First-principles data

Crystal  Functional  Shortest interatomic distance across the interface [Å]  Interfacial dipole energy [eV]
hexagonal YSi₂ (101̄0)/AlGaAs₂ (100) [zincblende (110)] junction, lattice match 3  r2SCAN+rVV10  2.44  -0.384
K (100)/GeF₂ (100) junction  r2SCAN+rVV10  2.54  -0.741
Ta₂AlC (0001)/ZnGa₂Se₄ (100) junction, lattice match 2  r2SCAN+rVV10  2.52  -0.587
Pt (110)/Ag₂BaGeS₄ (100) junction  r2SCAN+rVV10  2.27  0.320